[HSE06 at r2SCAN's lattice] beta-Ga2O3, carbon–vacancy defect pair (C_O–V_O), charge -2, at a 4-fold site of O and a 3-fold site of O, C1 symmetry: mean distance from C to 2 Ga neighbours (for the defect's C) = 1.903 Å